First-principles data

r2SCAN gives CrCuTe₄ (space group P2/m, no. 10) (+1.5% (100) biaxial strain) an average DOS within approximately ±0.2 eV of the Fermi level of 0.283 states/eV per atom, a spin polarisation in the vicinity of the Fermi level of -15.17 %, a maximum atom-resolved spin moment of 3.223 μ_B, a strain energy Es of 3.147 meV atom⁻¹ and a mean in-plane stress (negative in compression) of 1.238 GPa.
r2SCAN gives TiNi₂Al (space group P4/mmm, no. 123) an average DOS within approximately ±0.2 eV of the Fermi level of 0.772 states/eV per atom, a Fermi-surface average of vF of 3.550 10⁵ m/s, a directionally averaged bare plasma frequency of 4.966 eV, an in-plane Drude plasma frequency of 4.819 eV, a Drude plasma frequency for light polarized along c of 5.247 eV and an orientationally averaged ρλ figure of merit of 8.420 10⁻¹⁶ Ω m².